## (110) Cu1 Rh5 surface in P4/mmm, 3.8 Å thick film
r2SCAN results
vacuum work function: 5.15 eV

## padmaite (PdBiSe), tin atom occupying a palladium lattice site (SnPd), 1 out of 8
HSE06 results
ΔE_sub: 1.25 eV

## MnAu6Ag2 in C2/m, (100) surface, 8.6 Å film
MS-B86bl results
remark: doubtful: it includes the strain energy of another functional's geometry
surface energy γ: 1.03 J/m^2

## (100) Ga1 Ir2 Ta1 surface in I4/mmm, 4.0 Å thick film
r2SCAN results
mean nearest-neighbour distance: 2.673 Å
film thickness (nucleus to nucleus): 2.562 Å
shortest interatomic contact: 2.634 Å

## Cs1 Te1 in Pbam, selenium atom occupying a tellurium lattice site (SeTe), 1 out of 16
r2SCAN results
ΔE_sub: -0.07 eV

## Ca1 F6 In1 Li1 in P3
HSE06 results
a-axis lattice constant: 5.691 Å
cell parameter along the c axis: 3.556 Å
calculated density: 4.592 g cm⁻³
mean nearest-neighbour distance: 2.168 Å
average distance between Li and its 6 nearest neighbours: 2.155 Å

## Ta3In2Se6 in C2
BEEF-vdW results
density of states N(E) averaged over approximately EF ± 0.4 eV: 0.318 states/eV per atom

## ilmenite-type MgGeO3 in R-3, W substituting for Mg, 1 in 8
WC results
remark: doubtful: it includes the strain energy of another functional's geometry
ΔE_sub: 7.10 eV